Simulation summary

Calculations on Li2ZrI6 in R-3 with r²SCAN+D3(BJ) yield a formation energy from the elements of -1.48 eV/atom.

With rVV10, we obtain for SnBeSe2 in P63mc a formation energy from the elements of -0.46 eV/atom.

With rev-vdW-DF2, we obtain for Ba4ZnCdAs4 (barium zinc cadmium arsenide) in Cm, #8 (remark: doubtful: it includes the strain energy of another functional's geometry) a formation energy from the elements of -0.96 eV/atom.

With PET-OMAD-S (machine-learned potential), we obtain for Ga3P2As in C222, #21 a formation energy from the elements of -0.37 eV/atom.

With AM05, we obtain for CsRb3Br3I in Amm2 a formation energy from the elements of -1.92 eV/atom.

With LDA, we obtain for Sr2Mg2HfScPt4 in C222, #21 a formation energy from the elements of -0.86 eV/atom.

Calculations on Ga5Al3As8 in R3m with vdW-DF (remark: doubtful: it includes the strain energy of another functional's geometry) yield a formation energy from the elements of -0.43 eV/atom.

Calculations on ZnRhIn2 intermetallic in P4/mmm, #123 with optB86b-vdW (remark: doubtful: it includes the strain energy of another functional's geometry) yield a formation energy from the elements of -0.07 eV/atom.

Calculations on CaGa2S2Te2 in C2, #5 with r2SCAN yield a formation energy from the elements of -1.03 eV/atom.

Calculations on Ba4MnZn3Ge4 in I-42m with LDA (remark: doubtful: it includes the strain energy of another functional's geometry) yield a formation energy from the elements of -0.39 eV/atom.

Calculations on Sn2S3Se in Pmn2_1, #31 with rVV10 yield a formation energy from the elements of -0.44 eV/atom.

With r2SCAN, we obtain for Mg2HgO3 in Pmmm a formation energy from the elements of -1.91 eV/atom.

Calculations on Ru2IrSi3 (ruthenium iridium silicide) in P4/mmm, #123 with MS2 (remark: doubtful: it includes the strain energy of another functional's geometry) yield a formation energy from the elements of -0.45 eV/atom.

With HSE06, we obtain for Hf2ZrPt3Ni3Zn3 in Imm2 a formation energy from the elements of -0.71 eV/atom.

With PBEsol, we obtain for PbSi6C7 in R3m, #160 a formation energy from the elements of 0.11 eV/atom.

Calculations on V2AgGa intermetallic in P4/mmm, #123 with r²SCAN+SOC yield a formation energy from the elements of 0.06 eV/atom.